DFT results

We ran HSE06 on vanadium at the Al position in 2H-aluminium nitride (charge 0, spin 1, about C3v symmetry, nucleus: V with 4 N at 1.96 to 2.01 Å, part of the defect and with the most spin) (remark: transition-metal guests' couplings missed their lab check; the orbital term is left out, and may be large) and found that its principal ⁵¹V hyperfine value (smallest in size) is -69.7 MHz, its principal ⁵¹V hyperfine value (middle in size) is -106 MHz, its principal ⁵¹V hyperfine value (largest in size) is -106 MHz and its core-polarization part of the isotropic ⁵¹V hyperfine coupling is -230 MHz.